First-principles data

Ta-site S impurity at the edge dislocation (b = 1/2⟨111⟩) in tantalum (space group No. 229) (b = 1/2⟨111⟩, ξ ∥ ⟨112⟩, (110) glide plane, defect repeated periodically every 8.0 Å along the line) was studied in DFT-PBEsol, where its dNN(S) at the dislocation core equals 2.42 Å, its Löwdin charge on S at the dislocation core equals 0.08 e, its distance from the dislocation core center to the most stable site equals 1.6 Å and its excess Voronoi volume of the lowest-energy site, evaluated in the undecorated dislocation core equals -3.3 %.
S on N's site at the threading edge (a-type) dislocation in GaN (space group P63mc) (Burgers vector 1/3⟨11-20⟩, line along [0001], glide plane (1-100), core structure: 8 ring, one defect per 10.4 Å of line) was studied in DFT (r2SCAN), where its nearest-neighbor distance of S at the dislocation core, charge state +1 equals 2.28 Å, its Löwdin atomic charge of S at the dislocation core (defect charge state +1) equals -0.10 e, its separation between the most favourable binding site and the centre of the dislocation core in charge state +1 equals 2.3 Å and its excess Voronoi cell volume in the defect-free core at its preferred segregation site (charge state +1) equals 10.5 %.